First-principles data

Within HSE06 hybrid DFT, FeGeO3 clinopyroxene (C2/c) is found to have a magnetization M of 0.80 μB/atom. Within r2SCAN meta-GGA, Au1 Ca3 Pd2(1 1 0) surface (P4/mmm) (7.4 Å film) is found to have a mean NN distance of 2.972 Å, an extent of the slab's atomic coordinates along the surface normal of 5.111 Å and a closest atom–atom distance of 2.853 Å.